Calculated properties

LDA run on RuNi (C2/m), (100) surface, 4.2 Å film finished: surface energy = 2.87 J/m²
PBEsol run on tetragonal ordered Si0.5Ge0.25Sn0.25 (P-4m2), under +2% of biaxial strain in the (001) plane finished: lattice constant a = 4.156 Å, lattice constant c = 5.695 Å
MACE-MPA-0 (machine-learned potential) run on monoclinic ordered In0.5Al1.5O3 (Cm) finished: volume = 10.9 Å³ per atom
PET-OMat-S (machine-learned potential) run on trigonal VNbN2(11-20) (P3m1), 7.8 Å film finished: surface energy = 1.26 J/m²